Calculated properties

We ran rVV10 on Hf3SSe3Te2 [P3m1] and found that its volume is 27.1 Å³ per atom.
When SnZnRhIr [F4̄3m, cubic] is calculated with hybrid DFT (HSE06), the compression modulus is 209 GPa.
When CuMgO₂ [Cmme, orthorhombic] (ε_[010] = +1.5%, uniaxial) is calculated with DFT (PBEsol), the lowest optical-branch frequency at the BZ center (negative for an imaginary mode) is 122.2 cm-1.
When CdCu2O3 [Pmmn] is calculated with DFT (LDA) (remark: doubtful: a missing or small moment may come from starting with too little spin, or none), the computed band gap is 0.00 eV.
We ran DFT (PBEsol) on V₃B₄ [Immm, orthorhombic] (with the lattice vectors of Ti₃B₄) and found that its ρ(300 K) is 18.3 uOhm cm.
When cubic perovskite NbBaO₃ [Pm3̄m, cubic] is calculated with DFT (r2SCAN), the formation enthalpy is -3.12 eV atom⁻¹.
When Mn₂ZrO₆ [P3̄1m, trigonal] is calculated with DFT (r2SCAN) (remark: not the ground state), the mass density is 5.296 g/cm³, the average distance from each atom to its closest neighbor is 1.910 angstrom, the lattice parameter along the a axis is 4.853 angstrom, the cell length c is 4.567 angstrom and the mean bond length between the Zr site and its 6 nearest neighbours is 2.115 angstrom.
When ordered Sc₀.₂₅Ga₀.₂₅Al₀.₅N [Pm, monoclinic] ((100) in-plane biaxial strain of -0.5%) is calculated with DFT (PBEsol), the strain energy is 0.621 meV per atom and the average in-plane normal stress (+ tensile, − compressive) is -1.673 GPa.
We ran DFT (r2SCAN) on Ta4Nb3 [P6/mmm] and found that its formation enthalpy is 0.13 eV atom⁻¹.
We ran HISS on PbSr₂S₃ [P3̄m1, trigonal] and found that its computed band gap is 3.08 eV.
When GaW₂C [R3m, rhombohedral] is calculated with HISS (remark: without LO-TO splitting), the maximum zone-center phonon frequency (no LO-TO splitting) is 710 cm-1.
We ran DFT (PBEsol) on Zn₂CdS₃ [P3m1, trigonal] and found that its electron effective mass m* is 0.15 m_0.
When Sc₂CH₂ [P3̄m1, trigonal] ((0001) in-plane biaxial strain of +0.5%) is calculated with DFT (PBEsol), the volume is 10.6 Å³ per atom.
We ran DFT (LDA) on YRb₃I₆ [R3̄, rhombohedral] and found that its volume is 44.6 Å³ per atom.
When Hf₂Ge [I4/mcm, tetragonal] ((001) in-plane biaxial strain of -3%) is calculated with DFT (r2SCAN), the electronic density of states near the Fermi level (within about 0.2 eV) is 0.431 states/eV per atom, the strain energy is 35.59 meV per atom and the average in-plane normal stress (+ tensile, − compressive) is -9.921 GPa.
When CsLiZnO2 [P3m1] is calculated with DFT (PBEsol), the compression modulus is 70 GPa.